Calculated properties

crystal  symmetry  method  energy of formation [eV per atom]
Cu7GaAl6O14 (copper gallium aluminum oxide)  C2/m, no. 12  DFT-r2SCAN  -2.17
KSrN2H3  P2_1/m, no. 11  vdW-DF3-opt2  -0.53